Relaxed structures from a DFT study of the aqueous cleavage of the Si-Si bond of Si(SiH3)F2-SiH3 (a cluster model of silicon) by water; 4 further explicit waters

They can include metastable forms and fragments. Learned potentials proposed many of the starting structures.

The reactants' complex (2 F, 16 H, 5 O and 3 Si atoms, singlet), relaxed in B3LYP-D4 in a continuum of water:
26
pbc="F F F"
F -2.108 0.266 -2.92
Si -0.777 0.184 -1.955
F -1.492 0.196 -0.49
Si 0.394 2.187 -2.353
Si 0.2 -1.907 -2.414
O -1.507 1.189 2.747
O 0.921 -2.104 1.513
O -1.574 -1.523 2.467
O 0.872 1.918 1.642
O 1.285 0.021 -0.213
H -0.261 2.949 -3.449
H 0.414 3.027 -1.129
H 1.786 1.868 -2.758
H 1.65 -1.73 -2.674
H -0.432 -2.508 -3.618
H 0.011 -2.825 -1.263
H -1.55 0.199 2.7
H -1.564 1.402 3.69
H 1.091 -1.386 0.857
H 0.905 -2.92 0.989
H -0.674 -1.78 2.14
H -1.686 -2.003 3.301
H 0.716 2.76 1.186
H 0.001 1.688 2.061
H 2.202 0.086 -0.521
H 1.177 0.747 0.463

The products' complex (2 F, 16 H, 5 O and 3 Si atoms, singlet), relaxed in B3LYP-D4 in a continuum of water:
26
pbc="F F F"
F 2.032 -3.016 1.46
Si 1.695 -1.729 0.538
F 2.242 -0.506 1.447
Si 2.835 -1.85 -1.495
Si 1.044 2.334 0.235
O 0.103 -1.593 0.344
O -1.084 -0.616 -1.983
O -1.514 -1.029 2.246
O -2.359 1.625 -1.064
O -2.711 1.299 1.615
H 2.408 -3.082 -2.202
H 4.293 -1.893 -1.229
H 2.496 -0.654 -2.303
H 2.426 2.619 0.694
H 0.223 1.88 1.381
H 0.457 3.574 -0.331
H -0.653 -0.989 -1.182
H -0.552 -1.39 1.107
H -0.348 -0.357 -2.559
H 1.077 1.287 -0.811
H -1.982 -0.176 2.026
H -2.213 -1.691 2.354
H -3.206 1.677 -1.533
H -1.91 0.822 -1.43
H -2.588 1.439 0.64
H -2.212 2.016 2.035

An intermediate (2 F, 16 H, 5 O and 3 Si atoms, singlet), relaxed in B3LYP-D4 in a continuum of water:
26
pbc="F F F"
F -0.663 2.775 1.598
Si -0.144 1.163 1.167
F 0.379 -0.508 0.645
Si 2.112 1.57 1.711
Si -1.705 0.255 2.68
O 0.603 -0.786 -3.52
O 2.169 -1.083 -1.348
O -1.463 -0.379 -2.09
O -0.642 1.408 -0.451
O -1.357 -2.323 -0.399
H 2.554 0.657 2.804
H 2.389 2.962 2.162
H 2.998 1.296 0.542
H -1.4 0.707 4.069
H -3.078 0.747 2.364
H -1.761 -1.233 2.704
H -0.667 -0.559 -2.727
H 1.263 -0.919 -2.786
H 1.55 -0.868 -0.617
H 2.881 -0.43 -1.267
H -1.153 0.369 -1.456
H -1.535 -1.201 -1.488
H 0.579 -1.623 -4.009
H -1.036 2.281 -0.602
H -2.144 -2.46 0.152
H -0.73 -1.816 0.162

An intermediate (2 F, 16 H, 5 O and 3 Si atoms, singlet), relaxed in B3LYP-D4 in a continuum of water:
26
pbc="F F F"
F 1.537 -1.113 -2.73
Si 0.649 -0.127 -1.651
F 0.594 -1.356 -0.529
Si 2.413 1.422 -1.48
Si -1.225 0.136 -3.047
O 1.044 1.41 1.89
O 0.971 -1.315 2.233
O -2.598 -0.113 0.664
O -1.705 -1.374 2.906
O -0.386 0.951 -0.295
H 2.942 1.693 -2.844
H 2.032 2.72 -0.865
H 3.519 0.83 -0.677
H -2.493 -0.165 -2.328
H -1.29 1.552 -3.503
H -1.151 -0.732 -4.251
H 1.099 0.471 2.187
H 0.559 1.875 2.588
H 0.973 -1.494 1.273
H 1.663 -1.878 2.612
H -2.955 -0.768 0.046
H -2.328 -0.627 1.47
H -2.013 -2.287 3.014
H -0.736 -1.447 2.739
H -1.241 0.535 0.045
H 0.128 1.2 0.532

An intermediate (2 F, 16 H, 5 O and 3 Si atoms, singlet), relaxed in B3LYP-D4 in a continuum of water:
26
pbc="F F F"
F 1.529 0.565 3.775
Si 1.175 0.943 2.244
F 0.212 2.23 2.423
Si 3.104 1.491 1.046
Si 1.302 -1.486 -1.181
O -2.682 0.29 -0.748
O -2.465 -0.393 1.702
O -0.431 1.489 -1.093
O 0.289 -0.273 1.64
O -2.345 -1.923 -2.031
H 2.712 2.079 -0.255
H 3.895 2.472 1.832
H 3.894 0.254 0.836
H 0.346 -2.38 -1.968
H 2.27 -2.561 -0.726
H 2.091 -0.94 -2.358
H -1.825 0.825 -0.923
H -2.582 -0.58 -1.279
H -2.81 0.266 2.324
H -2.656 0.034 0.252
H 0.168 0.705 -1.028
H -0.283 1.848 -1.983
H 0.547 -0.611 0.694
H -1.483 -0.362 1.8
H -2.588 -1.878 -2.969
H -1.382 -2.104 -2.026
